Calculations on SnSeTe (space group P3m1) (-2.25% uniaxial strain along [1-100], other dimensions held) with DFT-LDA yield a density of electronic states g(E) within roughly 0.2 eV on either side of the Fermi level of 0.469 states/eV per atom, a ⟨v_F⟩ of 7.238 10⁵ m/s, an E_strain of 4.011 meV/atom and a uniaxial stress (tension positive) of -2.202 GPa.
Calculations on TiHgNSb (space group P3m1, #156) with r2SCAN meta-GGA (remark: doubtful) yield a density of electronic states g(E) within roughly 0.2 eV on either side of the Fermi level of 0.098 states/eV per atom.
With r²SCAN+rVV10, we obtain for PbSnSbBi (space group R3m) (at 1.5 GPa) a density of electronic states g(E) within roughly 0.2 eV on either side of the Fermi level of 0.544 states/eV per atom.
With r2SCAN meta-GGA, we obtain for PdPt₃Ge₄ (space group Pm, #6) (uniaxial strain ε = -2% along [010]) a density of electronic states g(E) within roughly 0.2 eV on either side of the Fermi level of 0.243 states/eV per atom, an E_strain of 2.757 meV/atom and a uniaxial stress (tension positive) of -2.531 GPa.
Calculations on W₂NbCN₂ (space group Cm, #8) (under biaxial strain of +1.5% in the (001) plane) with WC yield a density of electronic states g(E) within roughly 0.2 eV on either side of the Fermi level of 0.303 states/eV per atom.
Calculations on SnCdPSb (space group R3m, #160) with RPBE yield a density of electronic states g(E) within roughly 0.2 eV on either side of the Fermi level of 0.413 states/eV per atom and a ⟨v_F⟩ of 3.923 10⁵ m/s.
Calculations on Pb₂TaCGe₂ (space group P3m1, #156) with DFT (PBEsol) yield a density of electronic states g(E) within roughly 0.2 eV on either side of the Fermi level of 0.450 states/eV per atom.
Calculations on SrNbO3 (space group Imma) with r²SCAN+rVV10 yield a density of electronic states g(E) within roughly 0.2 eV on either side of the Fermi level of 0.268 states/eV per atom.
Calculations on PbSi₂ (space group C2/m, #12) (under biaxial strain of -0.8% in the (001) plane) with DFT (PBE) yield a density of electronic states g(E) within roughly 0.2 eV on either side of the Fermi level of 0.105 states/eV per atom, an E_strain of 1.137 meV/atom and a mean biaxial stress (tension positive) of -0.835 GPa.
With PW91, we obtain for Sb₂GaAs₃ (space group P3m1, #156) a density of electronic states g(E) within roughly 0.2 eV on either side of the Fermi level of 0.218 states/eV per atom.
With DFT (PBEsol), we obtain for AuCo2BiO4 (space group C2/m) (-2% biaxial strain in the (001) plane) a density of electronic states g(E) within roughly 0.2 eV on either side of the Fermi level of 0.320 states/eV per atom and a mean biaxial stress (tension positive) of -6.009 GPa.
Calculations on Ge7C (space group P-43m) with DFT (PBEsol) yield a density of electronic states g(E) within roughly 0.2 eV on either side of the Fermi level of 0.098 states/eV per atom.
Calculations on Al₂CoNi (space group P4/mmm, #123) with SCAN yield a density of electronic states g(E) within roughly 0.2 eV on either side of the Fermi level of 0.500 states/eV per atom and a ⟨v_F⟩ of 4.136 10⁵ m/s.
With vdW-DF-cx, we obtain for VNbC (space group P3m1, #156) (under biaxial strain of +3% in the (112̄0) plane) a density of electronic states g(E) within roughly 0.2 eV on either side of the Fermi level of 0.517 states/eV per atom, an E_strain of 30.30 meV/atom and a mean biaxial stress (tension positive) of 12.66 GPa.
With PBE+D2, we obtain for Cu₃Co₃Fe₂ (space group P4mm, #99) (under biaxial strain of +3.6% in the (001) plane) a density of electronic states g(E) within roughly 0.2 eV on either side of the Fermi level of 0.788 states/eV per atom, a spin polarization near the Fermi level of -61.75 % and a maximum spin magnetic moment on a single atom of 2.765 Bohr magnetons.
Calculations on Ti₂Hf₂C₃N (space group R3m, #160) (uniaxial strain ε = +0.8% along [11̄00]) with DFT (PBE) yield a density of electronic states g(E) within roughly 0.2 eV on either side of the Fermi level of 0.187 states/eV per atom, an E_strain of 0.954 meV/atom and a uniaxial stress (tension positive) of 3.468 GPa.
With r2SCAN meta-GGA, we obtain for an isolated sheet of W₂SnS₃Se₃ a density of electronic states g(E) within roughly 0.2 eV on either side of the Fermi level of 0.466 states/eV per atom.
Calculations on Al₃Ag (space group P4/mmm, #123) with r2SCAN meta-GGA yield a density of electronic states g(E) within roughly 0.2 eV on either side of the Fermi level of 0.284 states/eV per atom and a ⟨v_F⟩ of 11.76 10⁵ m/s.
Calculations on HfCuSrO₄ (space group I4mm, #107) (at 10 GPa) with DFT (PBEsol) yield a density of electronic states g(E) within roughly 0.2 eV on either side of the Fermi level of 0.090 states/eV per atom.
Calculations on Co₂Fe₃ (space group I4/mmm, #139) (under biaxial strain of +1.5% in the (001) plane) with revPBE yield a density of electronic states g(E) within roughly 0.2 eV on either side of the Fermi level of 0.626 states/eV per atom, a spin polarization near the Fermi level of -54.14 % and a maximum spin magnetic moment on a single atom of 2.787 Bohr magnetons.
Calculations on Cu₇GeSi (space group P3m1, #156) with DFT (PBE) yield a density of electronic states g(E) within roughly 0.2 eV on either side of the Fermi level of 0.252 states/eV per atom.
With r2SCAN meta-GGA, we obtain for Co4Al3Si (space group R3) (+1.6% biaxial strain in the (0001) plane, other dimensions held) a density of electronic states g(E) within roughly 0.2 eV on either side of the Fermi level of 0.689 states/eV per atom, a spin polarization near the Fermi level of -52.14 % and a maximum spin magnetic moment on a single atom of 0.863 Bohr magnetons.
With WC, we obtain for NiCo₃Fe₄ (space group P4/mmm, #123) (uniaxial strain ε = +1% along [110]) a density of electronic states g(E) within roughly 0.2 eV on either side of the Fermi level of 1.059 states/eV per atom, a spin polarization near the Fermi level of -71.54 % and a maximum spin magnetic moment on a single atom of 2.783 Bohr magnetons.
With DFT (PBEsol), we obtain for C40 NbSi2 (space group P6422) (+1.5% uniaxial strain along [1-100]) a density of electronic states g(E) within roughly 0.2 eV on either side of the Fermi level of 0.383 states/eV per atom, an E_strain of 3.395 meV/atom and a uniaxial stress (tension positive) of 5.029 GPa.
With RPBE, we obtain for MoSnSe₄ (space group P6̄m2, #187) a density of electronic states g(E) within roughly 0.2 eV on either side of the Fermi level of 0.295 states/eV per atom.
Calculations on VWN₂ (space group P3m1, #156) with DFT (PBE) yield a density of electronic states g(E) within roughly 0.2 eV on either side of the Fermi level of 0.707 states/eV per atom and a ⟨v_F⟩ of 2.290 10⁵ m/s.
With r²SCAN+rVV10, we obtain for W3Ag (space group Cmmm) (at 4.5 GPa) a density of electronic states g(E) within roughly 0.2 eV on either side of the Fermi level of 0.579 states/eV per atom and a ⟨v_F⟩ of 5.515 10⁵ m/s.
Calculations on SnAgAu₂ (space group P6̄m2, #187) with DFT-LDA yield a density of electronic states g(E) within roughly 0.2 eV on either side of the Fermi level of 0.498 states/eV per atom.
Calculations on ScLi₆Pb (space group R3̄m, #166) (constrained to the NaLi₆Sc lattice) with LAK yield a density of electronic states g(E) within roughly 0.2 eV on either side of the Fermi level of 0.747 states/eV per atom.
Calculations on SnSb2S2Te2 (space group I-4m2) with SCAN (remark: doubtful) yield a density of electronic states g(E) within roughly 0.2 eV on either side of the Fermi level of 0.367 states/eV per atom.
With WC, we obtain for Ni₃Pt₂Fe₅ (space group P4/mmm, #123) (under biaxial strain of -1% in the (001) plane) a density of electronic states g(E) within roughly 0.2 eV on either side of the Fermi level of 0.685 states/eV per atom, a spin polarization near the Fermi level of -40.43 % and a maximum spin magnetic moment on a single atom of 2.695 Bohr magnetons.
With DFT (PBE), we obtain for Pd₂Ge (space group P6₃/mmc, #194) a density of electronic states g(E) within roughly 0.2 eV on either side of the Fermi level of 0.555 states/eV per atom.